Within r2SCAN with spin–orbit coupling, CuPS3 (P42/mnm) (remark: The undoped crystal's own electrons and holes change the coefficient by 10 μV/K or more up to 10¹⁸ per cm³ at 900 K, and the second set's often at heavier doping and lower temperature too. Those values hang on the gap, and on giving electrons and holes the same relaxation time. r2SCAN usually makes a gap too narrow) is found to have a σ/τ (undoped, 600 K) of 1.4e-05 ×10¹⁸ per Ω m s.
KHg2AlS4 (I222) was studied in r2SCAN+rVV10, where its magnitude of the Hg quadrupole coupling constant equals 583 MHz and its highest-frequency Hg NQR line equals 293 MHz.
Within DFT-r2SCAN, the 197Au Mössbauer spectrum of Ga2AuLa (Cmcm) is found to have a quadrupole splitting ΔE_Q of Au of 0.19 mm/s, a V_zz at the Au nucleus of 1.74 ×10²¹ V/m² and an EFG asymmetry parameter η at the Au site of 0.20.
Within r2SCAN+U, CsHg2UI6 (R-3) is found to have a V_zz at the Hg nucleus of 1.91 ×10²¹ V/m² and an EFG asymmetry parameter η at the Hg site of 0.00.
Within DFT-r2SCAN, neutral Va(Au) in L10 AuCu (Au-rich) (remark: ends as Cu on Au's site, 4.9 Å from a vacancy of Cu) is found to have a change in total magnetization of 0.0 μB.
VCr2Co5 (I4/mmm) was studied in r2SCAN with spin–orbit coupling, where its anisotropy constant K equals -0.11 MJ/m³ and its magnetocrystalline anisotropy energy equals -0.0079 meV per magnetic atom.
Within r2SCAN+rVV10, ZrSi2(010) on a ScTaO4(110) substrate (remark: this method failed a lab check: work of separation) is found to have a work of interfacial separation of 1.27 J/m^2.
Bi2O2Se(112) grown on Ag4SiO4(111) was studied in r2SCAN+rVV10 with HSE06 band edges, where its conduction-band offset (Bi2O2Se minus Ag4SiO4) equals -0.74 eV.
P2O5 (Fdd2) (T = 300 K) was studied in DFT-r2SCAN, where its median phonon group velocity (heat-carrying modes, minimum-κ direction) equals 1.9 km/s.
Cl on O's site in hexagonal BaTiO3 (P63/mmc) (site 6h at 0.52 0.04 0.25) was studied in DD-RSH-CAM (remark: further charges may be stable; The perfect crystal gains by a distortion that a defect or a carrier set off in another calculation, so it is probably unstable at 0 K, and these numbers are for the undistorted form), where its E_c − ε(+1/0) equals 0.29 eV.
Al0.7Ca0.3O1.35 in contact with 4H-SiC was studied in DFT-r2SCAN (remark: a learned potential made the glass), where its density of the insulating layer equals 2.845 g/cc and its ε_∞ of the gate dielectric equals 2.716.
Within DFT-r2SCAN, In4Pt2Pd (R-3m) is found to have a V_zz at the Pt nucleus of -22.5 ×10²¹ V/m² and an EFG asymmetry parameter η at the Pt site of 0.00.
Within HSE06 with spin–orbit coupling, p-type conduction in SnTl2Cl6 (Fm-3m) is found to have a thermoelectric power at room temperature and a carrier density of 1e+18 cm⁻³ of 605 μV/K, a thermoelectric power at room temperature and a carrier density of 1e+19 cm⁻³ of 408 μV/K, a thermoelectric power at room temperature and a carrier density of 1e+20 cm⁻³ of 217 μV/K and a thermoelectric power at room temperature and a carrier density of 1e+21 cm⁻³ of 70 μV/K.
Within r2SCAN with spin–orbit coupling, Mn2Pt9As (P4/mmm) is found to have an orbital moment of Mn for c-axis magnetisation of 0.021 μB, an orbital moment μ_L of Mn with magnetisation parallel to [110] of 0.022 μB and an orbital moment μ_L of As with magnetisation parallel to [110] of 0.006 μB.
Within r2SCAN with HSE06 band edges, W(Ta) in TaCsB2O6 (Pmn2_1) (under the most favorable growth conditions for the defect) is found to have a formation energy (charge +1, Fermi level at VBM) of -3.17 eV, a formation energy (charge 0, Fermi level at VBM) of 0.86 eV, a formation energy (charge -1, Fermi level at VBM) of 5.16 eV and a formation energy (charge -2, Fermi level at VBM) of 10.38 eV.
Within r2SCAN with spin–orbit coupling, Li4PbMnO6 (C2) is found to have a manganese orbital moment m_orb for the [0.30 0.06 1] spin direction of -0.014 μB and a manganese orbital moment m_orb for the [0.56 1 −0.20] spin direction of -0.014 μB.
Within r2SCAN with spin–orbit coupling, Ir2Co7Fe (P-1) is found to have an iron orbital moment m_orb for the [−0.98 1 0.03] spin direction of 0.073 μB, an iridium orbital moment m_orb for the [−0.98 1 0.03] spin direction of 0.089 μB, an iron orbital moment m_orb for the [1 0.92 0.32] spin direction of 0.077 μB and an iridium orbital moment m_orb for the [1 0.92 0.32] spin direction of 0.089 μB.
FeTlO3 (Pnma) was studied in r2SCAN with spin–orbit coupling, where its anisotropy constant K equals 0.086 MJ/m³ and its magnetocrystalline anisotropy energy equals 0.031 meV per magnetic atom.
YFe3Ge2 (C2/m) was studied in r2SCAN with spin–orbit coupling, where its yttrium orbital moment m_orb for the [1 0 0.71] spin direction equals -0.014 μB and its yttrium orbital moment m_orb for the [0.01 0 1] spin direction equals -0.005 μB.
Within HSE06 with spin–orbit coupling, p-type conduction in IrCaNaH6 (F-43m) (remark: The holes are so heavy that they may hop rather than move in bands, which the calculation assumes) is found to have a thermoelectric power at 900 K and a carrier density of 1e+18 cm⁻³ of 916 μV/K, a thermoelectric power at 900 K and a carrier density of 1e+19 cm⁻³ of 717 μV/K, a thermoelectric power at 900 K and a carrier density of 1e+20 cm⁻³ of 519 μV/K and a thermoelectric power at 900 K and a carrier density of 1e+21 cm⁻³ of 320 μV/K.
Within DFT-r2SCAN, Mn2MoNb3 (P4/mmm) is found to have a mean spins by Hirshfeld partitioning (Mn) of 2.36 μB.
Within DFT-r2SCAN, V2RuKO8 (C2/m) is found to have a VB1–VB2 splitting in the spin channel of the VBM of 0.02 eV.
Within r2SCAN+rVV10 with HSE06 band edges, the LiGa(100)/PbBr2(100) interface (remark: this method failed a lab check: a barrier's change between two metals on one substrate) is found to have an E_c − E_F at the interface of 0.37 eV.
Within DFT-r2SCAN, ekanite (ThCa2Si8O20) (T = 300 K) is found to have a κ_L along a of 1.7 W m⁻¹ K⁻¹, a b-axis lattice thermal conductivity of 1.7 W m⁻¹ K⁻¹ and a κ_lat (c axis) of 1.6 W m⁻¹ K⁻¹.